Calculated properties

Compound & Symmetry & Case & lab value & Theory & Refractive index at 589 nm including excitonic effects \\
\hline
tetragonal ordered Sr$_{0.5}$Ca$_{0.5}$F$_{2}$ & P4/mmm & - & - & G0W0+BSE & 1.515 \\
tetragonal GaAcCaO$_{4}$ & I4mm & - & - & HSE06+BSE & 2.128 \\
hexagonal lanthanum indate & P6$_{3}$/mmc & - & - & HSE06+BSE & 2.106 \\
YAlO3 & R-3c & - & YAlO3 (Pnma): refractive index = 1.95 (298 K, Ce-activated) & HSE06+BSE & 2.080 \\
orthorhombic AuMgCsSe$_{2}$ & Cmme & - & - & HSE06+BSE & 2.489 \\
rhombohedral SiAsH & R3m & - & - & HSE06+BSE & 2.986 \\
B3As2N & Cmc21 & - & - & HSE06+BSE & 3.068 \\
orthorhombic NaK$_{2}$I$_{3}$ & Immm & - & - & HSE06+BSE & 1.980 \\
monoclinic monocalcium aluminate & P2$_{1}$/m & uniaxially strained by +2.4% along [100], zero transverse strain & unstrained CaAl2O4 (P21/c): refractive index = 1.643 (at 589 nm) & HSE06+BSE & 1.850 \\
orthorhombic ordered Ga$_{0.75}$Al$_{0.25}$N & Amm2 & uniaxially strained by +3% along [001], zero transverse strain & - & HSE06+BSE & 2.435 \\
Na2ZnSiSe4 & I-4 & - & - & HSE06+BSE & 2.576 \\
cubic aluminum nitride & F-43m & uniaxially strained by -1.5% along [111], zero transverse strain & unstrained AlN (P63mc): refractive index = 2.1 (infrared) & HSE06+BSE & 2.256 \\
orthorhombic AuC$_{2}$N$_{3}$ & Cmcm & - & - & G0W0+BSE & 2.441 \\
rhombohedral HfZnO$_{3}$ & R3c & +0.75% strain applied along the [1-100] axis & - & HSE06+BSE & 2.173 \\
BaHOBr & P63mc & - & - & HSE06+BSE & 1.882 \\
monoclinic Mg$_{3}$PBrI$_{2}$ & Pm & - & - & HSE06+BSE & 2.365 \\